Calculated properties

amorphous Si2N2O with 1.7 NH2, 3.4 OH and 3.4 NH per nm², reaction N-H* + HfCl4 → N-HfCl3* + HCl, 1.18 nm² cell | ωB97M-V//r²SCAN+rVV10 (remark: r2SCAN+rVV10 missed its lab check on barriers; a lower path may exist; its edge-sharing tetrahedra may be unusually reactive; one patch of a glass that a learned potential made; the slab has a lower form) | transition-state energy (relative to the separated reactants): -0.24 eV
Ti(cyclo[CCHCHCHCHCH])(C6H6)* → Ti(C6H6)* + cyclo[CCHCHCHCHCH]* on the N/Ti-terminated TiN(100) surface | optB88-vdW//rev-vdW-DF2 (remark: this method puts whole depositions too far uphill) | reaction energy (each species adsorbed separately): 1.27 eV
tetragonal ZrCd (No. 129), r2SCAN-optimized geometry | HSE06 | mean Fermi velocity: 6.21 ×10⁵ m/s
a shorted capacitor of polar (Pca21) Hf0.5Zr0.5O2 (111) between Rh(111) electrodes, 6 cation planes thick, ordered alloy, fcc Rh strained to fit the film, abrupt single-domain model, polarization counted from cubic fluorite, polarized from bottom to top, with one O vacancy in the outermost layer at the top interface, one per 45 Å², neutral cell | r²SCAN+rVV10 (remark: not checked against measurements) | distance from the emptied site to the nearest Zr (after relaxation): 2.07 Å | distance from the emptied site to the nearest Rh (after relaxation): 1.83 Å | distance from the emptied site to the nearest O (after relaxation): 2.15 Å | distance from the emptied site to the nearest Hf (after relaxation): 2.01 Å
h-BN-like GaN with 8.33% Sc substitution on the cation sublattice, layers constrained to be planar, epitaxially strained to the (0001) plane of the wurtzite phase at +3% biaxial strain, single Ga44Sc4N48 SQS | r2SCAN (remark: not checked against measurements) | lattice constant a: 3.309 Å | lattice constant c: 4.771 Å
interstitial H near the interface of amorphous SiO2 on amorphous InGaZnO4, 1.0 Å into the amorphous InGaZnO4 from interface 1, bonded to 1 O at charge +1, bonded to 2 Ga at charge -1 | HSE06 (remark: one site in one model; shallow levels aren't counted) | stable charge across the gap of amorphous InGaZnO4: 1 e
orthorhombic antipolar ZrO2 (space group No. 61, Pbca) containing erbium on 6.25% of its cation sites and charge-balancing oxygen vacancies on 1.56% of its O sites, cell and ions relaxed to zero stress, single Zr30Er2O63 SQS cell | r²SCAN+rVV10 | effective coordination number of Er: 6.4 | mean bond length of Er: 2.249 Å | effective coordination number of Zr: 6.7 | mean bond length of Zr: 2.147 Å | effective coordination number of O: 3.4 | mean bond length of O: 2.150 Å
orthorhombic SrMgPt (No. 62), r2SCAN-relaxed structure, b < a < c | r²SCAN + SOC | ballistic conductance per area (across the (001) plane): 0.274 ×10¹⁵ S/m² | ballistic conductance per area (across the (100) plane): 0.255 ×10¹⁵ S/m² | ballistic conductance per area (across the (010) plane): 0.290 ×10¹⁵ S/m² | ballistic conductance per area (across the (110) plane): 0.307 ×10¹⁵ S/m² | ballistic conductance per area (across the (101) plane): 0.263 ×10¹⁵ S/m² | ballistic conductance per area (across the (011) plane): 0.296 ×10¹⁵ S/m²
(0001)-oriented GaN with OH (θ = 0.75) and H2O (θ = 0.25) on separate top Ga atoms, after Cl-for-OH substitution at an areal density of 5.7 × 10¹⁴ cm⁻², periodic surface cell, 1.05 nm² in area | r²SCAN+rVV10 (remark: a rebuilt layer, which a real surface needn't reach; from a provisional projection; the polar slab has an unscreened field; the starting surface has a lower form) | mean ICOHP of the intact back bonds to N before the modification (surface Ga bonded to 1 Cl of the added atoms): -5.78 eV | mean ICOHP of the intact back bonds to N after the modification (surface Ga bonded to 1 Cl of the added atoms): -5.60 eV
zinc-blende SiGe (F-43m), interstitial Zn, an ordered alloy, net spin 0 μB at charge +2 and 1 μB at charge +1 | DD-r²SCAN | mass-weighted displacement ΔQ between the charge states (+2/+1): 0.44 amu^½ Å | largest displacement of an atom between the charge states (+2/+1): 0.01 Å
gas-phase dissociative electron attachment e⁻ + SiMe2(NC4H8) → SiMe(NC4H8)⁻ + CH3, ligand: pyrrolidino | CCSD(T)//ωB97X-D3(BJ) (remark: not checked against measurements) | thermochemical threshold energy at 0 K: 2.09 eV
anatase TiO2 co-doped with 1 La substituting for Ti and 1 interstitial H per 16 formula units, lowest in energy of the configurations tested, no applied stress, space group Pm | HSE06 on r²SCAN+rVV10 geometries (remark: not checked against measurements) | computed band gap: 3.57 eV